Calculated properties

DFT (PBEsol) predicts that ordered Cr6Cd0.5Hg0.5Ge in Fm-3 has an enthalpy of mixing ΔH_mix from the Pm-3 end members Cr6CdGe and Cr6HgGe of -0.255 meV/atom.